r²SCAN predicts that a GaAlNP(11-20) slab (space group P3m1) (8.7 Å film) has an IP of 5.17 eV. GGA-PBEsol predicts that an YSc4N5(100) slab (space group C2/m) (13.9 Å film) has an electron affinity of 3.60 eV. r²SCAN gives a rock-salt yttrium mononitride(001) slab (12.1 Å film) an IP of 3.33 eV. WC predicts that B2 RuAl (space group Pm-3m) has a density of states within about 0.4 eV of the Fermi energy of 0.744 states/eV per atom. SevenNet-0 (machine-learned potential) gives a Ga substitutional on Si (Ga_{Si}) in ordered Ge1.5Si1.5N4 (space group R3) (1 in 6) a ΔE_sub of 2.51 eV. SevenNet-l3i5 (machine-learned potential) predicts that an Ag substitutional on Cu (Ag_{Cu}) in CuIrAl (space group Pmmm) (1 in 8) has a ΔE_sub of 0.33 eV. PBEsol+U predicts that a B3 zinc(II) oxide(110) slab (6.5 Å film) (remark: doubtful: it includes the strain energy of another functional's geometry) has a surface energy per unit area of 1.07 J m-2. GGA-PBEsol predicts that an orthorhombic dinickel germanide(010) slab (5.7 Å film) has a density of states within about 0.2 eV of the Fermi energy of 0.657 states/eV per atom. GGA-PBEsol predicts that a ScAuGe(10-10) slab (space group P63mc) (14.9 Å film) has a mean NN distance of 2.658 Å, a film thickness t from the outermost nuclear positions of 13.80 Å and a smallest interatomic separation of 2.561 Å. r²SCAN gives wurtzite Si0.5Ge0.5 (space group P63mc) a V/N of 21.3 Å^3/atom. GGA-PBEsol gives the (001) surface of Co2Cu (space group P2/m) (6.1 Å film) an electron work function of 5.03 eV. GGA-PBEsol predicts that a neutral Cu interstitial in Ba2ZrTiO6 (space group Cm) (30-atom cell) has a maximum displacement of a host atom from its unrelaxed position of 0.485 Å. LDA predicts that a θ-aluminium oxide(100) slab (17.4 Å film) has an IP of 7.18 eV. WC gives TaTi2Ge2Si4 (space group P2) (remark: doubtful: it includes the strain energy of another functional's geometry) a formation energy referenced to the C222 phases of Ta3Ge2Si4 and Ti3Ge2Si4 of -20.06 meV per atom. GGA-PBEsol predicts that a HgPb2Sn(010) slab (space group Cm) (6.8 Å film) has an electron work function of 3.83 eV. GGA-PBE predicts that a neutral La interstitial (La_{i}) in LaYNb2O8 (space group C2) (24-atom cell) has a calculated largest energy gap near the Fermi level of 2.020 eV and a calculated energy gap between occupied and unoccupied states of 0.000 eV. r²SCAN gives a Cd3Se2Te(10-10) slab (space group P63mc) (11.4 Å film) a mean NN distance of 2.654 Å, a film thickness t from the outermost nuclear positions of 9.918 Å and a smallest interatomic separation of 2.531 Å. GGA-PBE gives Sn3Sb2As (space group Immm) a mass density of 6.684 g cm⁻³, a mean NN distance of 2.976 Å, an a-axis lattice constant of 4.277 Å, a unit-cell edge length b of 6.078 Å, a length of lattice vector c of 12.89 Å and an average distance from As to its 6 nearest neighbors of 2.951 Å. GGA-PBE gives hexagonal cadmium telluride a heat of formation of -0.46 eV atom⁻¹. Experimentally, CdTe (F-43m) has a formation enthalpy of -92 kJ/mol (298 K). PET-OMat-S (machine-learned potential) predicts that the neutral Co vacancy (V_{Co}) (site 1 of 2) in ordered Ta0.5Nb0.5Co3 (space group P-6m2) (24-atom cell, from the pure elements) has a formation energy of 1.86 eV. r²SCAN predicts that an ordered Mg0.5Zn0.5O(11-20) slab (space group R-3m) (6.0 Å film) has an IP of 5.04 eV. GGA-PBEsol gives the (11-20) surface of AgCuClBr (space group P3m1) (6.0 Å film) a surface energy per unit area of 0.04 J m-2. vdW-DF-cx predicts that neutral antisite Sn on the Ge sublattice (Sn_{Ge}) (site 1 of 3) in Sn2Ge3Se3Te2 (space group Cm) (30-atom cell, from the pure elements) (remark: doubtful: it includes the strain energy of another functional's geometry) has a formation energy of -0.19 eV. PET-OMat-S (machine-learned potential) predicts that an InAlNSb(11-20) slab (space group P3m1) (7.8 Å film) has a surface energy per unit area of 0.14 J m-2. GGA-PBEsol predicts that a Nb substitutional on Zr (Nb_{Zr}) (site 1 of 2) in ordered Zr0.75Hf0.25O2 (space group Pmm2) (1 in 6) has an a-axis lattice constant of 3.573 Å, a unit-cell edge length b of 7.145 Å, a length of lattice vector c of 5.148 Å, an average nearest-neighbor distance at the 4-coordinate dopant site of 2.007 Å and a ΔV/V (per-atom volumes) of -0.607 %. PET-OMat-S (machine-learned potential) predicts that GeSc2Se2Te2 (space group Imm2) has a V/N of 26.9 Å^3/atom. GGA-PBEsol gives a copper(II) oxide(10-10) slab (space group P63mc) (10.6 Å film) a mean NN distance of 1.879 Å, a film thickness t from the outermost nuclear positions of 8.940 Å and a smallest interatomic separation of 1.814 Å. GGA-PBE predicts that yttrium niobate (space group P21) has a heat of formation of -3.09 eV atom⁻¹. r²SCAN+rVV10 predicts that a FeSi-type rhenium monosilicide(001) slab (4.8 Å film) has an electron work function of 4.94 eV. LDA gives ordered SnS1.5Te0.5 (space group Pmc21) a calculated band gap of 0.00 eV. r²SCAN predicts that HfSn2GeO8 (space group Pmmm) (remark: doubtful: it includes the strain energy of another functional's geometry) has a heat of formation of -2.35 eV atom⁻¹. SevenNet-0 (machine-learned potential) gives the neutral O vacancy (V_{O}) (next to 1 Sb and 2 Ta) in TaSbO5 (space group C2/m) (28-atom cell, from the pure elements) a formation energy of 3.31 eV.